First-principles data

| crystal | symmetry | theory | reflectance (450 nm) [%] | reflectance (550 nm) [%] | reflectance (633 nm) [%] | reflectance (650 nm) [%] |
|---|---|---|---|---|---|---|
| In3 Mg4 Rh1 | P4/mmm | DFT-r2SCAN | 75 | 70 | 79 | 80 |
| Heusler CuAuZn<sub>2</sub> | - | DFT-r2SCAN | 49 | 60 | 94 | 94 |
| CaNbO3 | R3c | DFT-r2SCAN | 6 | 3 | 36 | 43 |
| Al1 Co1 Cu1 Zr1 | F-43m | DFT-r2SCAN | 42 | 45 | 47 | 48 |
| GdPd2Al3 | P6/mmm | DFT-r2SCAN | 39 | 45 | 48 | 49 |
| Ag1 Si2 Y2 | P4/mbm | DFT-r2SCAN | 46 | 41 | 42 | 41 |
| SrAg2In | P63/mmc | DFT-r2SCAN | 53 | 48 | 54 | 60 |
| Cu3 Ga4 Ge1 Sr2 | P-4m2 | DFT-r2SCAN | 49 | 60 | 65 | 64 |